Calculated properties

* (110) MoW2Si6 surface in I4/mmm, slab thickness = 9.1 Å: PBEsol average nearest-neighbor distance ⟨dNN⟩ 2.523 Å, separation of the film's two opposite outermost atomic planes 6.905 Å, minimum interatomic distance 2.489 Å
* (10-10) CoSe surface in P63/mmc, slab thickness = 9.2 Å: PBEsol average nearest-neighbor distance ⟨dNN⟩ 2.352 Å, separation of the film's two opposite outermost atomic planes 8.038 Å, minimum interatomic distance 2.314 Å
* NbSSe in Pm, 2D sheet, 1L: PBE+D3(BJ) average nearest-neighbor distance ⟨dNN⟩ 2.508 Å, vertical height h between the lowest and highest atoms 3.351 Å, unit-cell edge length a 3.372 Å, b 5.862 Å
* (11-20) GaInAs2 surface in R3m, slab thickness = 10.6 Å: PBE average nearest-neighbor distance ⟨dNN⟩ 2.542 Å, separation of the film's two opposite outermost atomic planes 9.316 Å, minimum interatomic distance 2.449 Å
* (001) TiZrO4 surface in I41/a, slab thickness = 7.8 Å: PBEsol average nearest-neighbor distance ⟨dNN⟩ 1.883 Å, separation of the film's two opposite outermost atomic planes 7.026 Å, minimum interatomic distance 1.842 Å
* In4AlP3As2 in Cm, (010) surface, 4.2 Å film: PBEsol average nearest-neighbor distance ⟨dNN⟩ 2.444 Å, separation of the film's two opposite outermost atomic planes 3.083 Å, minimum interatomic distance 2.339 Å
* (001) Ag2Mg surface in Immm, slab thickness = 4.4 Å: LDA average nearest-neighbor distance ⟨dNN⟩ 2.800 Å, separation of the film's two opposite outermost atomic planes 2.833 Å, minimum interatomic distance 2.800 Å
* InGaTe2 in R-3m, (11-20) surface, 8.6 Å film: PBE average nearest-neighbor distance ⟨dNN⟩ 2.900 Å, separation of the film's two opposite outermost atomic planes 8.230 Å, minimum interatomic distance 2.849 Å